Calculated properties

a free-standing (001) film of 6 cation layers cut from monoclinic (P21/c) Hf0.5Zr0.5O2, Hf and Zr in alternate planes, with 1 × (O replaced by 2 F) on each face per 27 Å² cell by HSE06 on r2SCAN+rVV10 geometries (remark: this method missed its lab check; the k-mesh can miss a band edge) → ionization energy from the bulk VBM at the surface with the higher vacuum level 8.47 eV, bulk-referenced IP of the surface with the lower vacuum energy 8.39 eV
m-ZrO2 (001) slab in vacuum (P21/c, 6 cation layers), bare by one-shot HSE06 on r2SCAN+rVV10 orbitals and geometries (remark: not checked against measurements; the k-mesh can miss a band edge) → ionisation energy (mean of both faces) 8.08 eV, χ (mean of both faces) 2.93 eV, theoretical band gap (counting any surface states) 5.2 eV
a free-standing (011) film of 8 cation layers cut from polar orthorhombic (Pca21) HfO2, polar axis c, with 1 × (O²⁻ added on the positive face and O²⁻ taken off on the negative face) per 37 Å² cell by HSE06 on r2SCAN+rVV10 geometries (remark: this method missed its lab check; it may have no barrier to the lower form; only metastable; the k-mesh can miss a band edge) → bulk-referenced ionization potential of the positively polarized surface 8.09 eV, bulk-referenced IP on the negative side of the polarization 6.28 eV